Computed values

Within PBE, tetragonal Li-La-In-Ga compound LiLaIn3Ga3 (space group P-4m2) (remark: doubtful: it includes the strain energy of another functional's geometry) is found to have an energy relative to the composition-weighted average of LiLaIn6 and LiLaGa6 in their P4/mmm forms of 15.5 meV/atom.
The (001) facet of cubic tungsten germanide WGe (space group P213) (t_film = 12.5 Å) was studied in PBEsol, where its E_vac − E_F equals 4.4 eV.
Within PBEsol, orthorhombic W-Ta-Mo compound W2TaMo (space group Ama2) is found to have an E_form of 0.1 eV atom⁻¹.
orthorhombic Hg5STe4 (space group Imm2) was studied in PBE, where its calculated electronic gap between occupied and empty levels equals 0.000 eV.
In experiments on bulk ZnS (sphalerite, F-43m), the band gap is 3.54 eV (298 K). The (110) surface of zinc-blende ZnS (space group F-43m) (7.7 Å film) was studied in HSE06@PBE, where its calculated band-gap energy equals 3.5 eV.
Within LDA, the (010) facet of h-Al2Ti (t_film = 18.1 Å) is found to have an E_vac − E_F of 4.2 eV.
Within PBE, a two-dimensional (2D) nanosheet of S4Se2SnTaZr is found to have a mean nearest-neighbor separation of 2.544 angstrom, a vertical distance between the top and bottom atoms of 3.232 angstrom, a unit-cell edge length a of 3.641 angstrom, a unit-cell edge length b of 19.33 angstrom, an average distance from S to its 3 nearest neighbors of 2.558 angstrom and an average distance from Se to its 3 nearest neighbors of 2.707 angstrom.
A substitutional Fe impurity at the Co site (Fe_{Co}) in orthorhombic lithium cobalt chloride Li2CoCl4 (space group Cmmm) (on 1 of 4 sublattice sites) was studied in PBEsol (remark: doubtful), where its total magnetization of the cell equals 13 μB and its highest spin moment of any atom equals 3.635 μB.
Within SevenNet-l3i5 (machine-learned potential), a substitutional vanadium impurity at the W site in a sheet of tungsten(IV) selenide (WSe2) (on 1 of 12 sublattice sites) is found to have a substitution energy of -0.7 eV.
Within PET-OMat-S (machine-learned potential), trigonal Au-Cu compound AuCu2 (space group P-3m1) is found to have a mean atomic volume of 14 A^3/atom.
rhombohedral cesium potassium bromide CsKBr2 (space group R-3m) was studied in PET-MAD-S 1.6+D3(BJ) (machine-learned potential) (remark: without LO-TO splitting), where its ω_max(Γ) equals 127 cm^-1.
Within HSEsol, a substitutional Au impurity at the Cd site (Au_{Cd}) (site 1 of 2) in trigonal cadmium zinc sulfide CdZnS2 (space group P3m1) (x_Au = 25%) is found to have a calculated width of the largest electronic gap close to E_F of 0.809 eV and a calculated electronic gap between occupied and empty levels of 0.000 eV.
The (111) facet of cubic Rh-Al compound RhAl3 (space group Pm-3m) (t_film = 17.7 Å) was studied in LDA, where its calculated band-gap energy equals 0.0 eV.
Within r2SCAN, triclinic Ge3Si (space group P1) is found to have a calculated width of the largest electronic gap close to E_F of 0.711 eV and a calculated electronic gap between occupied and empty levels of 0.711 eV.
The (11-20) facet of hexagonal hafnium niobium nitride HfNbN2 (space group P-6m2) (t_film = 4.6 Å) was studied in PET-OMAD-S (machine-learned potential), where its surface energy σ equals 2.4 J m-2.
Within PBE, the (11-20) surface of 1T-NiTe2 (space group P-3m1) (7.7 Å film) is found to have a surface energy σ of 0.5 J m-2.
Within PBE, the (110) facet of rock-salt lead(II) selenide (space group Fm-3m) (t_film = 4.4 Å) (remark: doubtful: it includes the strain energy of another functional's geometry) is found to have a surface energy σ of 0.2 J m-2.
Hf3Ru3BiAs2 (space group P3) was studied in SCAN (remark: doubtful: it includes the strain energy of another functional's geometry), where its E_form equals -0.6 eV atom⁻¹.
Within PBE, a substitutional Sn impurity at the Ga site (Sn_{Ga}) (14-fold site) in rhombohedral Li-Rh-Pt-Ga compound Li2RhPtGa4 (space group R-3m) (in-plane biaxial strain of +2%, (0001) orientation (pseudocubic {111}), 1-in-16 substitution) is found to have a unit-cell edge length a of 4.428 angstrom, a unit-cell parameter c of 21.20 angstrom, a doped-site bond distance d_avg, averaged over the 14 nearest neighbours of 2.920 angstrom and a volume change per atom of 0.792 %.
Within SevenNet-0 (machine-learned potential), a neutral Bi antisite on the Si site (Bi_{Si}) in cubic BiCa6N2Si (space group Fm-3m) (40-atom simulation cell, with respect to the elemental phases) is found to have a ΔE_f of -1.5 eV.
Within PBE, the (100) facet of monoclinic tantalum manganese silicide TaMnSi4 (space group C2/m) (t_film = 7.8 Å) is found to have a density of electronic states g(E) within roughly 0.2 eV on either side of the Fermi level of 0.636 states/eV per atom, a degree of spin polarisation around E_F of 11.89 % and a highest spin moment of any atom of 1.170 μB.
tetragonal Cu-Zn-Al compound CuZnAl4 (space group I422) was studied in PET-MAD-S 1.6 (machine-learned potential), where its lowest zone-center optical phonon frequency (negative if imaginary) equals 138.6 cm^-1.
Within PBE, the (010) facet of orthorhombic Co-Fe compound CoFe (space group Imma) (t_film = 5.9 Å) is found to have a magnetization M of 2.2 μB per atom.
The (10-10) surface of NiAs-type NiTe (space group P63/mmc) (3.4 Å film) was studied in PBEsol, where its E_vac − E_F equals 4.4 eV.